{"compound": "α-cristobalite SiO2(101) with 4.9 single silanols per nm²", "system": "band of the O-H stretch of hydrogen-bonded OH bonded to Si (2 modes per cell) at the reacting site before the step Hf-O-H* + TiCl4 → Hf-O-TiCl3* + HCl (earlier: HfCl4 binds at O-H and loses Cl as HCl, then H2O replaces the grafted group's Cl with OH, releasing HCl (three times)), 1.6 nm² cell", "method": "r2SCAN+rVV10", "remark": "such values missed their lab check in r2SCAN+rVV10", "ν̃_harm of the band's lowest-wavenumber component [cm⁻¹]": 3330, "max. harmonic freq. in the band [cm⁻¹]": 3359, "ν̃_harm (E ⊥ surface) [cm⁻¹]": 3355, "ν̃_harm for in-plane polarised light [cm⁻¹]": 3336}